| Crystal | Space group | Case | Functional | Remark | Result |
|---|---|---|---|---|---|
| tin silicide SnSi₅ | #119 | +1.2% strain applied along the [110] axis | DFT-PBEsol | without LO-TO splitting | highest phonon wavenumber at q = 0 (without LO–TO splitting) 473 cm⁻¹ |
| Mg4STe3 | Amm2 | - | DFT-HSE06 | - | formation energy per atom -1.13 eV atom⁻¹ |
| GeTiO₄ | #14 | - | WC | doubtful: it includes the strain energy of another functional's geometry | formation energy per atom -2.38 eV atom⁻¹ |
| gold copper indium sulfide AuCuIn₂S₄ | #82 | - | DFT-PBEsol | - | average volume per atom 22.1 A^3/atom |
| Si₄GeC₃ | #215 | +1.6% equibiaxial strain in (001) | DFT-PBEsol | - | average volume per atom 12.8 A^3/atom |
| Ni2AuAg | Fm-3m | - | DFT-HSE06 | - | magnetization M 0.40 μB per atom |
| Ba-Sr-Mg compound BaSr₄Mg | #123 | - | DFT-PBEsol | - | DOS within ~0.4 eV of EF 1.358 states/eV per atom; maximum zone-centre phonon frequency ω_max of the modelled cell 167.4 cm⁻¹ |
| BiN2F5 | Immm | +2.4% shear strain between [010] and [100] | HSEsol | - | calculated energy band gap 4.37 eV |